With r²SCAN+SOC, we obtain for the (100) surface of BaRu2Ge2 (Fddd) (9.5 Å film) a DOS within ~0.2 eV of E$_{F}$ of 0.674 states/eV per atom.
Calculations on the (010) facet of In$_{5}$NP$_{3}$As (Cm, monoclinic) (6.1 Å thick layer) with HISS yield a calculated VBM–CBM gap of 1.72 eV.
Calculations on the (100) facet of LaGa$_{3}$Al (I4mm, tetragonal) (6.7 Å thick layer) with HSE06 yield a calculated VBM–CBM gap of 0.00 eV.
Calculations on a neutral vanadium monovacancy ($\mathrm{v_{V}}$) in VWCr$_{2}$ (P4/mmm, tetragonal) (32-atom supercell) with r²SCAN+SOC yield a DOS within ~0.4 eV of E$_{F}$ of 0.774 states/eV per atom.
With DD-r²SCANH, we obtain for a neutral Zn monovacancy (VZn) in Ba$_{2}$ZnO$_{2}$Cl$_{2}$ (C2/m, monoclinic) (28-atom supercell) a calculated highest occupied to lowest unoccupied eigenvalue gap of 4.865 eV, a total spin moment per cell of 2 μB and a maximum local spin moment of 0.939 μB.
With LDA, we obtain for Bi substituting for Se (BiSe) (3-fold site) in gamma-Sr$_{2}$GeSe$_{4}$ (site fraction 1/16) a total spin moment per cell of 0.999 μB and a maximum local spin moment of 0.420 μB.
With r²SCAN+D3(BJ), we obtain for MoWVSe$_{6}$ (Cm, monoclinic) a mean Mo–neighbor distance (6 nearest neighbors) of 2.532 Å and a mean W–neighbor distance (6 nearest neighbors) of 2.526 Å.
Calculations on Ru substituting for Ir (RuIr) in ZrIr$_{2}$Zn (Fm$\bar{3}$m, cubic) (site fraction 1/16) with r²SCAN+SOC yield a DOS within ~0.4 eV of E$_{F}$ of 0.177 states/eV per atom.
Calculations on the (010) facet of Rb$_{3}$LaCl$_{6}$ (C2/m, monoclinic) (8.0 Å thick layer) with PBEsol yield a surface energy σ of 0.12 J m-2.
Calculations on a sheet of Ti2ZrMoSe8 (C2/m) (2 layers) with HSE06 yield a DOS within ~0.2 eV of E$_{F}$ of 0.179 states/eV per atom, a spin polarisation near the Fermi level of 73.77 % and a maximum local spin moment of 1.767 μB.
Calculations on the (10$\bar{1}$1) facet of Au$_{2}$Ag$_{3}$ (R$\bar{3}$m, rhombohedral) (9.9 Å thick layer) with PET-MAD-S 1.6 (machine-learned potential) yield a surface energy σ of 1.07 J m-2.
Calculations on an isolated sheet of LiAlP$_{2}$S$_{6}$ (C2/c, monoclinic) (1 layer thick) with r2SCAN yield an EA of 3.40 eV.
Calculations on Pt$_{2}$CuIn$_{4}$ (R$\bar{3}$m, rhombohedral) with r²SCAN+SOC yield a DOS within ~0.2 eV of E$_{F}$ of 0.421 states/eV per atom.
Calculations on a (100)-oriented slab of ZrAuCu (approximately 8 Å thick, with Ag on the outermost Au sites) with PBEsol yield a DOS within ~0.2 eV of E$_{F}$ of 0.700 states/eV per atom.
Calculations on a neutral Ge monovacancy (VGe) (site 3 of 6) in SnGe$_{6}$STe$_{6}$ (Cm, monoclinic) (42-atom supercell) with HSE06 yield a calculated largest gap near E$_{F}$ of 0.568 eV and a calculated highest occupied to lowest unoccupied eigenvalue gap of 0.000 eV.
Calculations on a (100) film of Ag2Sn (about 7 Å thick, with Bi for the outermost Sn) with LDA (remark: doubtful) yield a DOS within ~0.2 eV of E$_{F}$ of 0.290 states/eV per atom.
With r2SCAN, we obtain for a neutral Sr monovacancy ($\mathrm{v_{Sr}}$) in SrVP$_{2}$O$_{8}$ (C2/m, monoclinic) (supercell size: 48 atoms, reference: pure elements) an E$_{form}$ of 9.23 eV.
Calculations on Rb$_{4}$IrO$_{4}$ (I4/m, tetragonal) with MACE-MPA-0 (machine-learned potential) (remark: not the ground state) yield a lowest ω$_{opt}$(Γ) (< 0 if imaginary) of 68.25 1/cm.
With PBEsol+SOC, we obtain for a (0001)-oriented slab of CrAl$_{3}$ (approximately 9 Å thick, with In on the outermost Al sites) a DOS within ~0.2 eV of E$_{F}$ of 0.621 states/eV per atom, a maximum local spin moment of 2.349 μB and a largest orbital moment magnitude on any atom of 0.014 μB.
With PBEsol, we obtain for Pb substituting for Pt (PbPt) in NbPt$_{2}$ (Immm, orthorhombic) (site fraction 1/18) a substitutional energy of 2.15 eV.
Calculations on MnB (I41/amd) with r2SCAN yield a lattice constant a of 2.963 Å and a unit-cell edge length c of 15.31 Å.
With PBEsol, we obtain for the (110) facet of Heusler TiPd$_{2}$Al (Fm$\bar{3}$m, cubic) (15.3 Å thick layer) a surface energy σ of 1.66 J m-2.
Calculations on Na3LiMn2Br4Cl4 (Pm) with LDA yield a net spin moment of 0.71 Bohr magnetons per atom.
Calculations on the (11$\bar{2}$0) facet of KRhF$_{6}$ (R$\bar{3}$, rhombohedral) (3.7 Å thick layer) with SevenNet-l3i5 (machine-learned potential) yield a surface energy σ of 0.13 J m-2.